r2SCAN+rVV10 gives the reaction PCl3(g) → PCl2* + Cl* (dissociative adsorption) at neighbouring atoms of two dimers in one row (bare Si and bare Si) on otherwise H-covered Si(001)-2×1 (2.36 nm² cell) a R(P-Si) in the transition-state geometry, new bond of 2.44 Å, a R(Cl-Si) in the transition-state geometry, new bond of 2.80 Å, a TS bond length of the P–Cl bond that is cleaved of 2.59 Å and a lower bound on the TS imaginary frequency of 104 1/cm.